monoclinic Ba₂Cu₂Cd₂S₅ [C2/m, No. 12]
functional: DFT-LDA
CBM effective mass: 0.21 m0